DFT results

BLYP predicts that a (110)-oriented surface of Cd$_{2}$SeTe in I$\bar{4}$2d (8.9-Å-thick slab) has a valence band maximum below the vacuum level of 5.33 eV. DFT-PBEsol predicts that a germanium atom occupying a silicon lattice site (next to 4 Mo, 1 Si and 4 Ti) in Ti$_{2}$Mo$_{3}$Si$_{4}$ in P2$_{1}$/c (1-in-16 replacement) has a D(E) averaged from about 0.4 eV below to about 0.4 eV above E$_{F}$ of 0.711 states/eV per atom.